Calculated properties

We ran r2SCAN+rVV10 on the reaction Ga-O + CH3OH → Ga-OCH3 + H-O of one molecule with one Ga-O bond in glassy InGaZnO4 (product state at one 1.84 Å bond chosen for a low-energy transition state, attacked Ga bonded to 4 O, leaving O bonded to 3 Ga at 114° and 152° to that bond) (remark: a learned potential made the glass; other bonds change too; the attacked bond doesn't fully break) and found that its Bader charge of the attacked Ga is 1.93 e, its Bader charge of the leaving O is -1.30 e, its Bader charge of the molecule's O is -1.25 e and its Bader charge of the transferred H is 0.63 e.